Calculations on the reaction Ru(Me-amd)2(CO)2* + H* → Ru(Me-amd)(CO)2* + HMe-amd* on Ru(0001) (HMe-amd: N,N'-dimethylacetamidine, Me-amd: N,N'-dimethylacetamidinate) with rev-vdW-DF2 (remark: the saddle is only one stage's, and another may be higher; DFT didn't follow the whole path) yield a ruthenium-nitrogen distance in the activated complex (bond being broken) of 2.22 Å, a nitrogen-hydrogen distance in the activated complex (bond being formed) of 1.54 Å, a TS imaginary mode frequency with a frozen slab (absolute value) of 965 cm-1, a total net Bader charge of the adsorbed species in the TS geometry of -1.01 e and a ZPE correction to Ea,fwd of -0.11 eV.